Simulation summary

r²SCAN+U predicts that monoclinic CoFeF₆ (P2₁/c, monoclinic) has a density of 3.83 g/cm^3 and an energy above the convex hull of competing phases of 0 meV/atom.